DFT results

We ran transition-state theory with Eckart tunneling on PW6B95-D3(BJ)//ωB97X-D3(BJ) on the gas-phase oxidative addition TaHCp2 + N2H4 → TaH(NH2)2Cp2 (remark: the same calculation in ωB97M-V missed its lab check on rates; needs a change of spin, so may be far slower; may be far slower at low pressure; a path in another spin may be far faster; strong spin-orbit coupling is left out) and found that its log₁₀ k∞ at 100 °C (triplet PES, k∞ in cm³ molec⁻¹ s⁻¹) is -31.6, its log₁₀ k∞ at 200 °C (triplet PES, k∞ in cm³ molec⁻¹ s⁻¹) is -29.1, its log₁₀ k∞ at 300 °C (triplet PES, k∞ in cm³ molec⁻¹ s⁻¹) is -26.8 and its log₁₀ k∞ at 400 °C (triplet PES, k∞ in cm³ molec⁻¹ s⁻¹) is -25.0.